Simulation summary

HfO2 (amorphous, 6.7 surface OH per nm²), C atom (in C9H21O3Ti; bonded to 3 H and C; one of 6 alike) of the adsorbed product of the step O-H* + Ti(OiPr)4 → O-Ti(OiPr)3* + iPrOH, adsorbed at an areal density of 0.84/nm²; HSE06 ΔSCF on r2SCAN+rVV10 geometries (remark: not checked against measurements; one small patch, and a learned potential made the glass; the product may have lower forms); core-level C 1s binding-energy shift (relative to C bonded to 3 H and C in gaseous Ti(OiPr)4) -0.71 eV